Simulation summary

crystal	space group	theory	elastic tensor component C44 [GPa]	Poisson's ratio (Hill)	polycrystalline longitudinal sound velocity [km s⁻¹]	transverse sound velocity vt of the polycrystalline aggregate [km s⁻¹]	elastic Debye temperature θD [K]
InAl3NSb3	R3m	SevenNet-0 (machine-learned potential)	10.27	0.406	3.709	1.476	167.6
CuInSn2O6	No. 146	MACE-MPA-0 (machine-learned potential)	34.48	0.320	5.114	2.632	375.2
ZnHg4S4Te	No. 82	DFT (PBEsol)	24.71	0.364	3.322	1.537	175.2
Ir2Si	No. 225	r2SCAN meta-GGA	40.49	0.379	4.895	2.158	296.0